We ran LDA on an In-on-Pb substitution in CdPbTe2 (R-3m) (substitution level 1/7) and found that its average DOS within approximately ±0.4 eV of the Fermi level is 0.192 states/eV per atom.